Within r2SCAN, with independent particles, MnOsAl4 (space group P4/mmm) is found to have an imaginary refractive index k of the film at 193 nm of 2.86, a film RI at 193 nm of 1.94 and a thickness for OD 3 at 193 nm of 37 nm.